Within HSE03, a (111)-oriented surface of cubic ThCs2I6 (Fm-3m, cubic) (20.6-Å-thick slab) is found to have an electron affinity χ of 2.6 eV.
Within r²SCAN, a 2D sheet of ThOHCl (#166) (1 ML) is found to have an electron affinity χ of 3.8 eV.
Within HSE06, scheelite-type SrCrO$_{4}$(001) (12.3 Å thick layer) is found to have an electron affinity χ of 4.1 eV.
Within HSE06, EuCrO$_{4}$(100) (#141) (3.6 Å thick layer) is found to have an electron affinity χ of 4.7 eV.
Within HISS, HfPt$_{2}$O$_{6}$(10-11) (#162) (12.5 Å thick layer) is found to have an electron affinity χ of 5.1 eV.
Within rVV10, a sheet of Bi2Sb4SeTe8 (C2/m) (2 layers) is found to have an electron affinity χ of 4.7 eV.
Li$_{2}$MnTeO$_{6}$(100) (#5) (7.1 Å thick layer) was studied in HISS, where its electron affinity χ equals 5.3 eV.
Within HSE06, the (100) surface of Zn5S2SeTe2 (I-4m2) (4.0 Å film) is found to have an electron affinity χ of 3.0 eV.